First-principles data

According to r²SCAN, V3Re2WP6 (P-31m) has a density of states within about 0.4 eV of the Fermi level of 0.445 states/eV per atom, a highest zone-centre vibration of the computed cell of 456.4 cm⁻¹ and an energy of mixing from VWP2 and VReP2 in the P-3m1 structure of -9.319 meV/atom.

According to r2SCAN-L, Pd4Ag4AlGa (Cmmm) has a density of states within about 0.4 eV of the Fermi level of 0.283 states/eV per atom and an energy of mixing from Pd2Ag2Al and Pd2Ag2Ga in the I4/mmm structure of 1.098 meV/atom.

According to TASK, TaVSe5 (P-1) has a density of states within about 0.4 eV of the Fermi level of 0.477 states/eV per atom.

According to r2SCAN-L, In3AsS2 (C2/m) has a density of states within about 0.4 eV of the Fermi level of 0.262 states/eV per atom.